HISS predicts that interstitial O near the SiO2/GaN(1-100) interface (0.5 Å from interface 1 in a-SiO2, bonded to 2 Si for q = 0 and to 2 Si for q = -2) (remark: one site in one model; shallow levels aren't counted; the defect moves or rebonds away from this site) has a stable charge state q at EF = EV (GaN) of 0.00 e and a stable charge q at the GaN conduction-band edge Fermi level position of -2 e. TASK gives a V_N–H complex near the Si3N4/polar GaN interface (1.4 Å deep in GaN, interface 1, Ga-face (0001) GaN/Si3N4) (remark: one site in one model; shallow levels aren't counted; the passivant doesn't stay bonded at the defect; the defect moves or rebonds away from this site; a charge that is stable in HSE06 wasn't tried in r2SCAN; its depth differs with its charge) a stable charge state q at EF = EV (GaN) of 2 e and a stable charge q at the GaN conduction-band edge Fermi level position of -2 e.